Computed values

RPBE//rev-vdW-DF2 run on reaction H2O* → OH* + H* on Ru(0001) precovered with 0.6 p-cymene per nm², 1.59 nm² cell, cymene: p-cymene (remark: any barrier to entering the layer is left out) finished: energy of the transition state relative to the gas-phase reactant = 0.65 eV
optB88-vdW//rev-vdW-DF2 run on reaction MoHCp(CO)3* → MoH(CO)3* + (Cp)* on Mo(110) precovered with 1.7 (Cp) per nm², in-plane cell area 1.75 nm² (remark: the same calculation in rev-vdW-DF2 missed its lab check on clean surfaces' barriers; only an estimate, as no saddle converged) finished: energy of the transition state relative to the gas-phase reactant = -2.62 eV
optB88-vdW//rev-vdW-DF2 run on reaction HI* → H* + I* on Rh(111) precovered with 1.9 (Cp) per nm², in-plane cell area 1.57 nm² (remark: the same calculation in rev-vdW-DF2 missed its lab check on clean surfaces' barriers; any barrier to entering the layer is left out; the saddle is mainly another motion than the bond's breaking) finished: energy of the transition state relative to the gas-phase reactant = -0.60 eV
r2SCAN+rVV10//rev-vdW-DF2 run on the reaction (CH3)2NNH2* → N(CH3)2* + NH2* on Ir(111) precovered with 7.8 NH per nm², 1.03 nm² cell (remark: the same calculation in rev-vdW-DF2 missed its lab check on clean surfaces' barriers; the layer has a lower arrangement that the search missed; any barrier to entering the layer is left out) finished: energy of the transition state relative to the gas-phase reactant = -0.37 eV